First-principles data

compound  system  method  remark  result
β-Si3N4(0001) with 6.0 OH and 6.0 NH per nm², carrying the product of Mo(CO)6 → Mo(CO)5* + CO  reaction Mo(CO)5* + H2 → Mo(CO)4(H2)* + CO, 1.50 nm² cell, gas at 10 Pa  transition-state theory on HSE06-D3(BJ)//r2SCAN+rVV10  not checked against measurements; the ligand could probably leave far faster unaided; the slab has a lower form  log10 of the net rate per site in s⁻¹, ignoring competing reactions (150 °C) -7.1; log10 of the net rate per site in s⁻¹, ignoring competing reactions (250 °C) -4.5; log10 of the net rate per site in s⁻¹, ignoring competing reactions (350 °C) -2.7; log10 of the net rate per site in s⁻¹, ignoring competing reactions (450 °C) -1.4
non-crystalline SiO₂ with 4.1 surface OH groups per square nanometer  reaction O-[C4H12NSi]* + HfCp(OMe)3 → O-Hf(C5H5)(OMe)2* + [C4H12NSi]OMe (HfCp(OMe)3 = (cyclopentadienyl)trimethoxohafnium) at a full inhibitor layer of bis(dimethylamino)dimethylsilane (bound by SiMe2(NMe2)2 + H* → SiC4H12N* + C2H7N; 2.1 per nm²), 1.45 nm² cell, gas at 10 Pa  transition-state theory on optB88-vdW//r2SCAN+rVV10  not checked against measurements; an unconfirmed saddle; one patch of a glass that a learned potential made; the separated products may be too high; the slab has a lower form; with estimated vibrations  log10 of the net rate per site in s⁻¹, ignoring competing reactions (150 °C) -15.1; log10 of the net rate per site in s⁻¹, ignoring competing reactions (250 °C) -13.4; log10 of the net rate per site in s⁻¹, ignoring competing reactions (350 °C) -12.2
non-crystalline Al₂O₃ with 7.2 surface OH groups per square nanometer  reaction O-H* + AlMe2(OiPr) → O-AlMe2* + iPrOH (AlMe2(OiPr) = isopropoxodimethylaluminium), 1.11 nm² cell, gas at 10 Pa  transition-state theory on ωB97M-V//r2SCAN+rVV10  r2SCAN+rVV10 missed its lab check on sticking probabilities; an unconfirmed saddle; includes a surface proton's move; one patch of a glass that a learned potential made; the slab has a lower form; with estimated vibrations  log10 of the net rate per site in s⁻¹, ignoring competing reactions (150 °C) 4.4; log10 of the net rate per site in s⁻¹, ignoring competing reactions (250 °C) 4.3; log10 of the net rate per site in s⁻¹, ignoring competing reactions (350 °C) 4.3; log10 of the net rate per site in s⁻¹, ignoring competing reactions (450 °C) 4.3
bare TiN(100)  reaction C6H9* + H2O → hexyne + OH* at a full inhibitor layer of 3-hexyne (bound by hexyne → C6H9* + ½ H2; 2.8 per nm²), 1.78 nm² cell, gas at 10 Pa  transition-state theory on r2SCAN+rVV10  this method missed its lab check on layers' densities and losses; the loss may only thin the layer  log10 of the net rate per site in s⁻¹, ignoring competing reactions (150 °C) 4.3; log10 of the net rate per site in s⁻¹, ignoring competing reactions (250 °C) 4.7; log10 of the net rate per site in s⁻¹, ignoring competing reactions (350 °C) 4.6; log10 of the net rate per site in s⁻¹, ignoring competing reactions (450 °C) 4.5
clean (0001) surface of ruthenium  reaction HfCp2Me2 → C12H15Hf* + H* (by C-H scission; HfCp2Me2 = bis(cyclopentadienyl)dimethylhafnium) at a full inhibitor layer of pyridine (bound by pyridine → pyridine*; 2.5 per nm²), less one molecule per cell,, 1.57 nm² cell, gas at 10 Pa  transition-state theory on rev-vdW-DF2//r2SCAN+rVV10  not checked against measurements; with estimated vibrations  log10 of the net rate per site in s⁻¹, ignoring competing reactions (150 °C) 4.1; log10 of the net rate per site in s⁻¹, ignoring competing reactions (250 °C) 4.1; log10 of the net rate per site in s⁻¹, ignoring competing reactions (350 °C) 4.0
bare W(110)  reaction C5H14NSi* + H2O → SiMe3(NMe2) + OH* at a full inhibitor layer of (dimethylamino)trimethylsilane (bound by SiMe3(NMe2) → SiC5H14N* + ½ H2; 2.0 per nm²), 1.48 nm² cell, gas at 10 Pa  transition-state theory on optB88-vdW//r2SCAN+rVV10  r2SCAN+rVV10 missed its lab check on layers' densities and losses; the loss may only thin the layer  log10 of the net rate per site in s⁻¹, ignoring competing reactions (150 °C) -1.6; log10 of the net rate per site in s⁻¹, ignoring competing reactions (250 °C) -1.1; log10 of the net rate per site in s⁻¹, ignoring competing reactions (350 °C) -0.8; log10 of the net rate per site in s⁻¹, ignoring competing reactions (450 °C) -0.6
non-crystalline HfO₂ with 6.7 surface OH groups per square nanometer  reaction [C4H10O3P]H* + HfI4 → [C4H10O3P]HfI3* + HI at a full inhibitor layer of butylphosphonic acid (bound by BuPO3H2 + OH* → PC4H10O3* + H2O; 3.3 per nm²), 1.19 nm² cell, gas at 10 Pa  transition-state theory on r2SCAN+rVV10  not checked against measurements; from a constrained structure, not a true saddle; one patch of a glass that a learned potential made; the top may be a constrained point on the way into the layer; with estimated vibrations  log10 of the net rate per site in s⁻¹, ignoring competing reactions (150 °C) 1.0; log10 of the net rate per site in s⁻¹, ignoring competing reactions (250 °C) 0.4; log10 of the net rate per site in s⁻¹, ignoring competing reactions (350 °C) 0.1
clean (110) surface of molybdenum  reaction Et2S → C4H9S* + H* (by C-H scission; Et2S = diethyl sulfide), 1.12 nm² cell, gas at 10 Pa  transition-state theory on optB88-vdW//r2SCAN+rVV10  r2SCAN+rVV10 missed its lab check on sticking probabilities; assumes that the H is carried off  log10 of the net rate per site in s⁻¹, ignoring competing reactions (150 °C) 4.4; log10 of the net rate per site in s⁻¹, ignoring competing reactions (250 °C) 4.4; log10 of the net rate per site in s⁻¹, ignoring competing reactions (350 °C) 4.3; log10 of the net rate per site in s⁻¹, ignoring competing reactions (450 °C) 4.3